Calculated properties

formula & symmetry & method & calculated E$_{g}$^dir [eV] \\
\hline
Ba$_{2}$SrUO$_{6}$ & R$\bar{3}$ & HSE06 & 4.21 \\